First-principles data

## lanthanum yttrium oxide [P3m1, #156], +1.5% equibiaxial strain in (10-10)
MACE-MPA-0 (machine-learned potential) results
energy relative to the unstrained cell: 0.735 meV/atom
mean in-plane stress, positive in tension: 0.682 GPa

## chalcopyrite zinc silicon arsenide, -1% equibiaxial strain in (001)
PET-OMat-S (machine-learned potential) results
energy relative to the unstrained cell: 1.562 meV/atom
mean in-plane stress, positive in tension: -1.142 GPa

## bronze-phase titanium dioxide, +1.5% equibiaxial strain in (001)
rigid-ion Morse (force field) results
remark: doubtful: it relaxed to a cell whose proportions differ from the given one's by over 8%
energy relative to the unstrained cell: 5.165 meV/atom
mean in-plane stress, positive in tension: 4.299 GPa

## cadmium metastannate [C2/m, #12], -1% equibiaxial strain in (010)
PBEsol results
energy relative to the unstrained cell: 1.897 meV/atom
mean in-plane stress, positive in tension: -1.932 GPa

## Sn$_2$GeSiO$_8$ [Cmm2, #35], +3% equibiaxial strain in (010)
rigid-ion Morse (force field) results
energy relative to the unstrained cell: 29.55 meV/atom
mean in-plane stress, positive in tension: 14.35 GPa

## NbTaK$_2$O$_6$ [P4/mmm, #123], +1% equibiaxial strain in (110)
PBEsol results
energy relative to the unstrained cell: 2.820 meV/atom
mean in-plane stress, positive in tension: 3.774 GPa

## In$_3$Au$_3$Co$_2$ [P3m1, #156], [0001] axis strained uniaxially by +1.5%
rVV10 results
remark: doubtful
energy relative to the unstrained cell: 0.287 meV/atom

## BiInCu$_3$Ni$_3$ [Pm, #6], -0.5% equibiaxial strain in (001)
SevenNet-l3i5 (machine-learned potential) results
remark: doubtful: it relaxed to a cell whose proportions differ from the given one's by over 8%
energy relative to the unstrained cell: 0.299 meV/atom
mean in-plane stress, positive in tension: -0.671 GPa

## ordered Sn$_{0.5}$Ge$_{0.5}$O$_2$ [Cmmm, #65], [001] axis strained by +3%, remaining dimensions unchanged
LDA results
energy relative to the unstrained cell: 12.39 meV/atom
uniaxial stress, positive in tension: 12.58 GPa

## In2GaAl3P6 [Cm], +2% uniaxial strain along [010]
PBEsol results
energy relative to the unstrained cell: 2.883 meV/atom
uniaxial stress, positive in tension: 2.117 GPa

## ordered GaP$_{0.5}$As$_{0.5}$ [Pmn2$_1$, #31], +1% equibiaxial strain in (001)
MACE-MPA-0 (machine-learned potential) results
energy relative to the unstrained cell: 1.539 meV/atom
mean in-plane stress, positive in tension: 1.093 GPa

## 15R-zinc sulfide, [1-100] axis strained uniaxially by +0.5%
SevenNet-0 (machine-learned potential) results
energy relative to the unstrained cell: 0.136 meV/atom
uniaxial stress, positive in tension: 0.429 GPa